DFT results

[r²SCAN] cubic Pt [Fm-3m, cubic]: electron-phonon coupling parameter = 0.704, mean free path le of conduction electrons at 300 K = 5.011 nm; vs experimental value: electron–phonon coupling constant 0.6 (empirical, from tunnelling, Tc and specific heat)
[GGA-PBEsol] B2 TiOs [Pm-3m, cubic]: electron-phonon coupling parameter = 0.096, mean free path le of conduction electrons at 300 K = 54.92 nm
[GGA-PBEsol] B2 RuAl [Pm-3m, cubic], +1.6% strain applied along the [110] axis: electron-phonon coupling parameter = 0.376, mean free path le of conduction electrons at 300 K = 8.528 nm